First-principles data

With r2SCAN+U, we obtain for MgNi4O8 (R-3m) (temperature: 300) (remark: without scattering by spins) a lattice thermal conductivity along the most conductive direction at 300 K (BTE, r2SCAN+U) of 39.45 W/m·K, a r2SCAN+U BTE mean phonon thermal conductivity at 300 K neglecting phonon-isotope scattering of 32.55 W/m·K, a κL along a at 300 K (BTE, r2SCAN+U) of 39.45 W/m·K, a b-axis lattice thermal conductivity κl at T = 300 K from Boltzmann transport theory at the r²SCAN+U level of 39.45 W/m·K and a lattice thermal conductivity along the c axis at 300 K (BTE, r2SCAN+U) of 15.08 W/m·K.

Calculations on monoclinic Cu3SiO5 (No. 12) (temperature: 300) with r2SCAN+U (remark: without scattering by spins) yield a lattice thermal conductivity along the most conductive direction at 300 K (BTE, r2SCAN+U) of 6.99 W/m·K, a r2SCAN+U BTE mean phonon thermal conductivity at 300 K neglecting phonon-isotope scattering of 4.36 W/m·K, a κL along a at 300 K (BTE, r2SCAN+U) of 4.35 W/m·K, a b-axis lattice thermal conductivity κl at T = 300 K from Boltzmann transport theory at the r²SCAN+U level of 3.44 W/m·K and a lattice thermal conductivity along the c axis at 300 K (BTE, r2SCAN+U) of 6.74 W/m·K.

With r2SCAN+U, we obtain for Cu6CrO8 (Fm-3m) (temperature: 300) (remark: without scattering by spins) a lattice thermal conductivity along the most conductive direction at 300 K (BTE, r2SCAN+U) of 11.94 W/m·K, a r2SCAN+U BTE mean phonon thermal conductivity at 300 K neglecting phonon-isotope scattering of 12.32 W/m·K, a κL along a at 300 K (BTE, r2SCAN+U) of 11.94 W/m·K, a b-axis lattice thermal conductivity κl at T = 300 K from Boltzmann transport theory at the r²SCAN+U level of 11.94 W/m·K and a lattice thermal conductivity along the c axis at 300 K (BTE, r2SCAN+U) of 11.94 W/m·K.

Calculations on ilmenite-type ZnTiO3 (temperature: 300) with r2SCAN+U yield a lattice thermal conductivity along the most conductive direction at 300 K (BTE, r2SCAN+U) of 6.75 W/m·K, a r2SCAN+U BTE mean phonon thermal conductivity at 300 K neglecting phonon-isotope scattering of 6.41 W/m·K, a r2SCAN+U BTE 4ph share of heat-carrying phonon scattering at T = 300 K of 11.8 %, a r2SCAN+U BTE phonon MFP at 50% thermal conductivity accumulation at 300 K of 36.5 nm, a κL along a at 300 K (BTE, r2SCAN+U) of 6.75 W/m·K and a b-axis lattice thermal conductivity κl at T = 300 K from Boltzmann transport theory at the r²SCAN+U level of 6.75 W/m·K.

Calculations on AlVTe2O8 (P21/c) with r2SCAN+U+rVV10 yield a lattice thermal conductivity along the most conductive direction at 300 K (BTE, r2SCAN+U) of 3.83 W/m·K.

With r2SCAN+U, we obtain for monoclinic cadmium manganese oxide Cd2Mn3O8 (No. 12) (temperature: 300) (remark: without scattering by spins) a lattice thermal conductivity along the most conductive direction at 300 K (BTE, r2SCAN+U) of 12.34 W/m·K, a r2SCAN+U BTE mean phonon thermal conductivity at 300 K neglecting phonon-isotope scattering of 10.35 W/m·K, a κL along a at 300 K (BTE, r2SCAN+U) of 9.03 W/m·K, a b-axis lattice thermal conductivity κl at T = 300 K from Boltzmann transport theory at the r²SCAN+U level of 9.94 W/m·K and a lattice thermal conductivity along the c axis at 300 K (BTE, r2SCAN+U) of 12.32 W/m·K.

Calculations on orthorhombic lanthanum molybdenum oxide LaMoO3 (No. 62) (temperature: 300) with r2SCAN+U (remark: without scattering by spins) yield a lattice thermal conductivity along the most conductive direction at 300 K (BTE, r2SCAN+U) of 5.38 W/m·K, a r2SCAN+U BTE mean phonon thermal conductivity at 300 K neglecting phonon-isotope scattering of 5.30 W/m·K, a κL along a at 300 K (BTE, r2SCAN+U) of 5.32 W/m·K, a b-axis lattice thermal conductivity κl at T = 300 K from Boltzmann transport theory at the r²SCAN+U level of 5.05 W/m·K and a lattice thermal conductivity along the c axis at 300 K (BTE, r2SCAN+U) of 5.38 W/m·K.

Calculations on trigonal scandium molybdenum oxide Sc2MoO6 (No. 150) (temperature: 300) with r2SCAN+U yield a lattice thermal conductivity along the most conductive direction at 300 K (BTE, r2SCAN+U) of 3.07 W/m·K, a r2SCAN+U BTE mean phonon thermal conductivity at 300 K neglecting phonon-isotope scattering of 2.96 W/m·K, a r2SCAN+U BTE 4ph share of heat-carrying phonon scattering at T = 300 K of 8.0 %, a r2SCAN+U BTE phonon MFP at 50% thermal conductivity accumulation at 300 K of 20.0 nm, a κL along a at 300 K (BTE, r2SCAN+U) of 2.88 W/m·K and a b-axis lattice thermal conductivity κl at T = 300 K from Boltzmann transport theory at the r²SCAN+U level of 2.88 W/m·K.

With r2SCAN+U, we obtain for orthorhombic barium nickel fluoride BaNi2F6 (No. 62) (temperature: 300, grain: 20) (remark: without scattering by spins) a lattice thermal conductivity along the most conductive direction at 300 K (BTE, r2SCAN+U) of 3.23 W/m·K, a r2SCAN+U BTE mean phonon thermal conductivity at 300 K neglecting phonon-isotope scattering of 2.72 W/m·K, a κL along a at 300 K (BTE, r2SCAN+U) of 2.23 W/m·K, a b-axis lattice thermal conductivity κl at T = 300 K from Boltzmann transport theory at the r²SCAN+U level of 3.23 W/m·K and a lattice thermal conductivity along the c axis at 300 K (BTE, r2SCAN+U) of 2.66 W/m·K.

Calculations on trigonal NiAsO3 (No. 162) (temperature: 300) with r2SCAN+U (remark: without scattering by spins) yield a lattice thermal conductivity along the most conductive direction at 300 K (BTE, r2SCAN+U) of 21.23 W/m·K, a r2SCAN+U BTE mean phonon thermal conductivity at 300 K neglecting phonon-isotope scattering of 19.23 W/m·K, a κL along a at 300 K (BTE, r2SCAN+U) of 21.23 W/m·K, a b-axis lattice thermal conductivity κl at T = 300 K from Boltzmann transport theory at the r²SCAN+U level of 21.23 W/m·K and a lattice thermal conductivity along the c axis at 300 K (BTE, r2SCAN+U) of 14.72 W/m·K.

With r2SCAN+U, we obtain for double perovskite Ca2CoTaO6 (temperature: 300) a lattice thermal conductivity along the most conductive direction at 300 K (BTE, r2SCAN+U) of 8.02 W/m·K, a r2SCAN+U BTE mean phonon thermal conductivity at 300 K neglecting phonon-isotope scattering of 7.59 W/m·K, a r2SCAN+U BTE 4ph share of heat-carrying phonon scattering at T = 300 K of 5.6 %, a r2SCAN+U BTE phonon MFP at 50% thermal conductivity accumulation at 300 K of 60.3 nm, a κL along a at 300 K (BTE, r2SCAN+U) of 7.59 W/m·K and a b-axis lattice thermal conductivity κl at T = 300 K from Boltzmann transport theory at the r²SCAN+U level of 7.34 W/m·K.

With r2SCAN+U, we obtain for monoclinic scandium vanadium oxide ScV2O6 (No. 8) (temperature: 300) (remark: without scattering by spins) a lattice thermal conductivity along the most conductive direction at 300 K (BTE, r2SCAN+U) of 4.62 W/m·K, a r2SCAN+U BTE mean phonon thermal conductivity at 300 K neglecting phonon-isotope scattering of 3.72 W/m·K, a κL along a at 300 K (BTE, r2SCAN+U) of 3.88 W/m·K, a b-axis lattice thermal conductivity κl at T = 300 K from Boltzmann transport theory at the r²SCAN+U level of 4.62 W/m·K and a lattice thermal conductivity along the c axis at 300 K (BTE, r2SCAN+U) of 3.22 W/m·K.

Calculations on monoclinic copper titanium oxide CuTi2O5 (No. 15) (temperature: 300, grain: 1) with r2SCAN+U (remark: without scattering by spins) yield a lattice thermal conductivity along the most conductive direction at 300 K (BTE, r2SCAN+U) of 6.70 W/m·K, a r2SCAN+U BTE mean phonon thermal conductivity at 300 K neglecting phonon-isotope scattering of 5.45 W/m·K, a κL along a at 300 K (BTE, r2SCAN+U) of 5.07 W/m·K, a b-axis lattice thermal conductivity κl at T = 300 K from Boltzmann transport theory at the r²SCAN+U level of 4.84 W/m·K and a lattice thermal conductivity along the c axis at 300 K (BTE, r2SCAN+U) of 6.69 W/m·K.

Calculations on NaGaW2O8 (C2/c) (temperature: 300) with r2SCAN+U yield a lattice thermal conductivity along the most conductive direction at 300 K (BTE, r2SCAN+U) of 7.38 W/m·K, a r2SCAN+U BTE mean phonon thermal conductivity at 300 K neglecting phonon-isotope scattering of 4.53 W/m·K, a r2SCAN+U BTE 4ph share of heat-carrying phonon scattering at T = 300 K of 4.5 %, a r2SCAN+U BTE phonon MFP at 50% thermal conductivity accumulation at 300 K of 28.4 nm, a κL along a at 300 K (BTE, r2SCAN+U) of 3.69 W/m·K and a b-axis lattice thermal conductivity κl at T = 300 K from Boltzmann transport theory at the r²SCAN+U level of 2.50 W/m·K.

With r2SCAN+U, we obtain for orthorhombic manganese vanadium oxide Mn2VO5 (No. 62) (temperature: 300, grain: 50) (remark: without scattering by spins) a lattice thermal conductivity along the most conductive direction at 300 K (BTE, r2SCAN+U) of 3.22 W/m·K, a r2SCAN+U BTE mean phonon thermal conductivity at 300 K neglecting phonon-isotope scattering of 2.63 W/m·K, a κL along a at 300 K (BTE, r2SCAN+U) of 2.44 W/m·K, a b-axis lattice thermal conductivity κl at T = 300 K from Boltzmann transport theory at the r²SCAN+U level of 3.22 W/m·K and a lattice thermal conductivity along the c axis at 300 K (BTE, r2SCAN+U) of 2.22 W/m·K.

Calculations on orthorhombic manganese vanadium oxide MnVO4 (No. 63) (temperature: 300) with r2SCAN+U (remark: without scattering by spins) yield a lattice thermal conductivity along the most conductive direction at 300 K (BTE, r2SCAN+U) of 7.11 W/m·K, a r2SCAN+U BTE mean phonon thermal conductivity at 300 K neglecting phonon-isotope scattering of 6.45 W/m·K, a κL along a at 300 K (BTE, r2SCAN+U) of 7.11 W/m·K, a b-axis lattice thermal conductivity κl at T = 300 K from Boltzmann transport theory at the r²SCAN+U level of 5.19 W/m·K and a lattice thermal conductivity along the c axis at 300 K (BTE, r2SCAN+U) of 7.04 W/m·K.

With r2SCAN+U, we obtain for orthorhombic manganese chromium oxide MnCr2O8 (No. 58) (temperature: 300) (remark: without scattering by spins) a lattice thermal conductivity along the most conductive direction at 300 K (BTE, r2SCAN+U) of 8.70 W/m·K, a r2SCAN+U BTE mean phonon thermal conductivity at 300 K neglecting phonon-isotope scattering of 6.00 W/m·K, a κL along a at 300 K (BTE, r2SCAN+U) of 5.85 W/m·K, a b-axis lattice thermal conductivity κl at T = 300 K from Boltzmann transport theory at the r²SCAN+U level of 3.40 W/m·K and a lattice thermal conductivity along the c axis at 300 K (BTE, r2SCAN+U) of 8.70 W/m·K.

Calculations on monoclinic hafnium vanadium oxide HfVO4 (No. 13) (temperature: 300, grain: 50) with r2SCAN+U (remark: without scattering by spins) yield a lattice thermal conductivity along the most conductive direction at 300 K (BTE, r2SCAN+U) of 9.69 W/m·K, a r2SCAN+U BTE mean phonon thermal conductivity at 300 K neglecting phonon-isotope scattering of 8.30 W/m·K, a κL along a at 300 K (BTE, r2SCAN+U) of 9.53 W/m·K, a b-axis lattice thermal conductivity κl at T = 300 K from Boltzmann transport theory at the r²SCAN+U level of 6.01 W/m·K and a lattice thermal conductivity along the c axis at 300 K (BTE, r2SCAN+U) of 9.22 W/m·K.

With r2SCAN+U, we obtain for MnO2 (I4/m) (temperature: 300) (remark: without scattering by spins) a lattice thermal conductivity along the most conductive direction at 300 K (BTE, r2SCAN+U) of 108.89 W/m·K, a r2SCAN+U BTE mean phonon thermal conductivity at 300 K neglecting phonon-isotope scattering of 60.63 W/m·K, a κL along a at 300 K (BTE, r2SCAN+U) of 36.38 W/m·K, a b-axis lattice thermal conductivity κl at T = 300 K from Boltzmann transport theory at the r²SCAN+U level of 36.38 W/m·K and a lattice thermal conductivity along the c axis at 300 K (BTE, r2SCAN+U) of 108.89 W/m·K. As measured, it has a thermal conductivity of 0.65 W/(m K) (α, 300 K, n-type, hydrothermally synthesized sample).

Calculations on orthorhombic LiVSiO4 (No. 62) (temperature: 300) with r2SCAN+U (remark: without scattering by spins) yield a lattice thermal conductivity along the most conductive direction at 300 K (BTE, r2SCAN+U) of 8.42 W/m·K, a r2SCAN+U BTE mean phonon thermal conductivity at 300 K neglecting phonon-isotope scattering of 7.46 W/m·K, a κL along a at 300 K (BTE, r2SCAN+U) of 5.51 W/m·K, a b-axis lattice thermal conductivity κl at T = 300 K from Boltzmann transport theory at the r²SCAN+U level of 8.23 W/m·K and a lattice thermal conductivity along the c axis at 300 K (BTE, r2SCAN+U) of 8.42 W/m·K.

With r2SCAN+U, we obtain for triclinic Mn3Cr(PO4)4 (No. 2) (temperature: 300) (remark: without scattering by spins) a lattice thermal conductivity along the most conductive direction at 300 K (BTE, r2SCAN+U) of 5.36 W/m·K, a r2SCAN+U BTE mean phonon thermal conductivity at 300 K neglecting phonon-isotope scattering of 4.37 W/m·K, a κL along a at 300 K (BTE, r2SCAN+U) of 4.61 W/m·K, a b-axis lattice thermal conductivity κl at T = 300 K from Boltzmann transport theory at the r²SCAN+U level of 4.78 W/m·K and a lattice thermal conductivity along the c axis at 300 K (BTE, r2SCAN+U) of 3.54 W/m·K.

With r2SCAN+U, we obtain for rhombohedral gadolinium copper oxide Gd3CuO6 (No. 148) (temperature: 300) (remark: without scattering by spins) a lattice thermal conductivity along the most conductive direction at 300 K (BTE, r2SCAN+U) of 6.60 W/m·K, a r2SCAN+U BTE mean phonon thermal conductivity at 300 K neglecting phonon-isotope scattering of 6.06 W/m·K, a κL along a at 300 K (BTE, r2SCAN+U) of 6.60 W/m·K, a b-axis lattice thermal conductivity κl at T = 300 K from Boltzmann transport theory at the r²SCAN+U level of 6.60 W/m·K and a lattice thermal conductivity along the c axis at 300 K (BTE, r2SCAN+U) of 4.87 W/m·K.

With r2SCAN+U, we obtain for rhombohedral copper manganese oxide Cu11Mn13O32 (No. 146) (temperature: 300, grain: 50) (remark: without scattering by spins) a lattice thermal conductivity along the most conductive direction at 300 K (BTE, r2SCAN+U) of 2.65 W/m·K, a r2SCAN+U BTE mean phonon thermal conductivity at 300 K neglecting phonon-isotope scattering of 2.63 W/m·K, a κL along a at 300 K (BTE, r2SCAN+U) of 2.61 W/m·K, a b-axis lattice thermal conductivity κl at T = 300 K from Boltzmann transport theory at the r²SCAN+U level of 2.61 W/m·K and a lattice thermal conductivity along the c axis at 300 K (BTE, r2SCAN+U) of 2.65 W/m·K.

Calculations on rhombohedral NaNi2IO6 (No. 148) (temperature: 300) with r2SCAN+U (remark: without scattering by spins) yield a lattice thermal conductivity along the most conductive direction at 300 K (BTE, r2SCAN+U) of 11.89 W/m·K, a r2SCAN+U BTE mean phonon thermal conductivity at 300 K neglecting phonon-isotope scattering of 8.34 W/m·K, a κL along a at 300 K (BTE, r2SCAN+U) of 11.89 W/m·K, a b-axis lattice thermal conductivity κl at T = 300 K from Boltzmann transport theory at the r²SCAN+U level of 11.89 W/m·K and a lattice thermal conductivity along the c axis at 300 K (BTE, r2SCAN+U) of 1.08 W/m·K.